DFT results

compound & system & functional & remark & closest bonding distance of adsorbate Hf to surface F [Å] & closest bonding distance of adsorbate N to surface Zn [Å] & largest change in hafnium-nitrogen bond length on adsorption [Å] & largest change in carbon-nitrogen bond length on adsorption [Å] \\
\hline
Hf(NMe2)4 adsorbed on fluorinated wurtzite ZnO(0001), with 5.6 bridging F per nm² & molecularly adsorbed at 0.92 per nm² & r²SCAN+rVV10 & the gap nearly closes, so it's sensitive to the cell and method; the slab has an unscreened polarization field; a bond of the surface opens & 2.17 & 2.03 & 0.202 & 0.026 \\